crystal & space group & functional & remark & excess enthalpy over a mechanical mixture of Fm$\bar{3}$m InSb and Fm$\bar{3}$m GaSb [meV per atom] \\
\hline
cubic InGa$_{3}$Sb$_{4}$ & Pm$\bar{3}$m, cubic & LAK & doubtful: it includes the strain energy of another functional's geometry & 25.52 \\